cubic yttrium(III) oxide, Ni(Y) defect, charge -1, spin 1, on the Y site with 6 O at a mean 2.28 Å, about S6 symmetry, nucleus: Ni with 6 O at 2.24 Å, part of the defect and with the most spin by hybrid DFT (HSE06) (remark: transition-metal guests' couplings missed their lab check; much of the isotropic part may be the PAW potential's error; the orbital term is left out, and may be large) -> nickel-61 hyperfine coupling tensor eigenvalue closest to zero 65.8 MHz, ⁶¹Ni A-tensor principal value (middle by magnitude) 65.8 MHz, largest-magnitude principal value of the ⁶¹Ni hyperfine tensor 91.3 MHz, core-polarization contribution to the ⁶¹Ni isotropic hyperfine coupling constant 89.7 MHz